{"compound": "rhombohedral Ba2BiSbO6", "space_group": "R-3", "system": "-2% (0001) biaxial strain", "method": "r²SCAN", "remark": "doubtful: two programs disagree under PBEsol", "smallest first-neighbour distance of barium [Å]": 2.744, "d_max from Ba to its first coordination shell [Å]": 2.744}
{"compound": "monoclinic Ag2LiAsTe2Se2", "space_group": "C2", "method": "PET-OMAD-S (machine-learned potential)", "isotropic aggregate V_S [km/s]": 1.169, "Debye characteristic temperature from elastic data [K]": 131.4}
{"compound": "stannite Ag2ZnSiS4", "method": "HSE", "conduction-band effective mass [m₀]": 0.23}
{"compound": "SrCaPb2TeS3", "space_group": "Pm", "system": "on the lattice of SrCaSn2TeS3", "method": "LC-ωPBE", "calculated band-gap energy [eV]": 6.3}
{"compound": "In5AlAs6", "space_group": "Pmm2", "method": "GGA-PBEsol", "compression modulus [GPa]": 58}
{"compound": "rhombohedral ordered Cd0.25Zn0.75O", "space_group": "R3m", "method": "vdW-DF3-opt2", "cell volume per atom [Å3/atom]": 13}
{"compound": "rhombohedral aluminum monoxycarbide", "space_group": "R-3m", "method": "HSE", "calculated direct band gap [eV]": 1.760, "harmonic mean of the directional hole effective masses [m₀]": 0.616}
{"compound": "tetragonal strontium dicarbide", "system": "-1.5% (001) biaxial strain", "method": "PBEsol+D3(BJ)", "calculated direct band gap [eV]": 2.031}
{"compound": "hexagonal Au3Ag2In intermetallic", "space_group": "P-6m2", "method": "rev-vdW-DF2", "E_f [eV/atom]": 0.0}
{"compound": "monoclinic ordered Zn0.5Hg0.5Se", "space_group": "Cm", "method": "r²SCAN", "smallest first-neighbour distance of selenium [Å]": 2.441, "d_max from Se to its first coordination shell [Å]": 2.675}
{"compound": "SrAgLiGe2", "space_group": "I-4m2", "system": "on the lattice of SrAgCuGe2", "method": "HSE", "density of states N(E) averaged over approximately E_F ± 0.2 eV [states/eV per atom]": 0.305}
{"compound": "rhombohedral lead tin sulfide (PbSn4S5)", "space_group": "R-3m", "method": "GGA-PBEsol", "minimum optical phonon frequency ω_min at the Γ point (imaginary modes negative) [cm^-1]": 32.72}